First-principles data

According to DD-PBE0 on HSE06 geometries, Ga on Mg's site next to interstitial H in MgO (space group Fm-3m) (charge +1, spin 1/2, about C4v symmetry, nucleus: Mg with 6 O at 1.93 to 2.12 Å, 2.97 Å from the atom with the most spin) (remark: this charge is never the stable one; the isotropic part lacks core polarization) has a ²⁵Mg Fermi contact term a_iso of -8.58 MHz and an axial component b of the ²⁵Mg hyperfine tensor (A∥ = A_iso + 2b) of -0.75 MHz.